monoclinic BiSe2 (space group C2/m, no. 12), carriers: holes | DFT-HSE06 | minimum effective mass of holes over all directions (HSE06 w/o SOC) 0.19 m_e | maximum directional hole effective mass (HSE06, without spin–orbit coupling) 1.97 m_e | assured m*_DOS,h (HSE06, no SOC) 0.63 m_e | p-type Fermi surface complexity factor calculated with HSE06 neglecting spin–orbit interaction 3.2 | assured Nv*K* for holes (HSE06, no SOC) 3.2 | min[EVB(k) − E_(VB−1)(k)] near the VBM (HSE06, SOC neglected) 0.13 eV
monoclinic Na6Ge2S7 (space group C2/c, no. 15), carriers: holes | DFT-HSE06 | minimum effective mass of holes over all directions (HSE06 w/o SOC) 3.25 m_e | maximum directional hole effective mass (HSE06, without spin–orbit coupling) 12.53 m_e | assured m*_DOS,h (HSE06, no SOC) 4.80 m_e | p-type Fermi surface complexity factor calculated with HSE06 neglecting spin–orbit interaction 1.9 | assured Nv*K* for holes (HSE06, no SOC) 1.5 | min[EVB(k) − E_(VB−1)(k)] near the VBM (HSE06, SOC neglected) 0.00 eV